Simulation summary

Formula  Symmetry  System  Method  Result
orthorhombic BaCu₂Si  Pmmn, no. 59  neutral Cu self-interstitial, 32-atom cell  MS0  electronic density of states near the Fermi level (within about 0.4 eV) 0.399 states/eV per atom
orthorhombic IrBi₃O₇  Cmcm, no. 63  substitutional N impurity at the O site (site 2 of 4), 1 in 28  DFT-HSE06  electronic density of states near the Fermi level (within about 0.4 eV) 0.176 states/eV per atom
Mg2Ir5AlB2  P4/mbm  -  mBEEF  electronic density of states near the Fermi level (within about 0.4 eV) 0.289 states/eV per atom
Sr5As3  P63/mcm  -  r²SCAN+SOC  electronic density of states near the Fermi level (within about 0.4 eV) 0.246 states/eV per atom
monoclinic Hf₃VO₈  C2/m, no. 12  substitutional F impurity at the O site (site 3 of 3), 1 in 32  DFT-PBEsol  electronic density of states near the Fermi level (within about 0.4 eV) 0.297 states/eV per atom; spin polarization ratio near the Fermi energy 99.45 %; net magnetic moment of the simulation cell (spin only) 5 μ_B; max. atomic spin moment ms 1.123 μ_B
orthorhombic Ca₈Zn₆CdIn  Cmmm, no. 65  -  N12  electronic density of states near the Fermi level (within about 0.4 eV) 0.667 states/eV per atom
hexagonal Zr₅Ga₃  P6₃/mcm, no. 193  -  DFT-HSE06  electronic density of states near the Fermi level (within about 0.4 eV) 0.647 states/eV per atom
BaSrAu4  P6/mmm  -  DFT-r2SCAN  electronic density of states near the Fermi level (within about 0.4 eV) 0.333 states/eV per atom
monoclinic MoW₂Mn₆Si₃  C2/m, no. 12  -  DFT (LDA)  electronic density of states near the Fermi level (within about 0.4 eV) 0.563 states/eV per atom
trigonal CaMgCu  P31m, no. 157  -  SCAN+rVV10  electronic density of states near the Fermi level (within about 0.4 eV) 0.572 states/eV per atom
monoclinic Ti₃Nb₃Ge₄  C2, no. 5  substitutional Al impurity at the Ge site (site 1 of 3), 1 in 12  DFT-r2SCAN  electronic density of states near the Fermi level (within about 0.4 eV) 0.432 states/eV per atom
orthorhombic Hf₅ZrRu₆  Cmmm, no. 65  -  GAM  electronic density of states near the Fermi level (within about 0.4 eV) 0.268 states/eV per atom
tetragonal Ni₉ZnSi₂  P4/mmm, no. 123  -  DFT-PBEsol  electronic density of states near the Fermi level (within about 0.4 eV) 0.942 states/eV per atom; spin polarization ratio near the Fermi energy -18.39 %; max. atomic spin moment ms 0.301 μ_B
tetragonal ZrTi₂Al₅  I4/mmm, no. 139  -  vdW-DF-C09  electronic density of states near the Fermi level (within about 0.4 eV) 0.523 states/eV per atom
tetragonal TiNb₂TaC₄  P4/mmm, no. 123  substitutional W impurity at the Ti site, 25% W  DFT-r2SCAN  electronic density of states near the Fermi level (within about 0.4 eV) 0.336 states/eV per atom
monoclinic Ir₄Al₃Sn₃  P2/m, no. 10  -  OFR2  electronic density of states near the Fermi level (within about 0.4 eV) 0.302 states/eV per atom